{"compound": "Al2InB2As5", "space_group": "P1, no. 1", "system": "P1 configuration, 50% heteroatomic pairs", "method": "MS-PBEl", "remark": "doubtful: it includes the strain energy of another functional's geometry", "energy per atom referenced to the Cm-ordered phase with 37% unlike pairs [meV per atom]": 9.527}
{"compound": "Fr5BrClI3", "space_group": "P-1, no. 2", "system": "P1 configuration, 42% heteroatomic pairs", "method": "DFT (r2SCAN)", "energy per atom referenced to the Cm-ordered phase with 37% unlike pairs [meV per atom]": 1.050}
{"compound": "ZnCd3MgS3Se2", "space_group": "P1, no. 1", "system": "P1 configuration, 47% heteroatomic pairs", "method": "DFT (r2SCAN)", "energy per atom referenced to the Cm-ordered phase with 37% unlike pairs [meV per atom]": -10.95}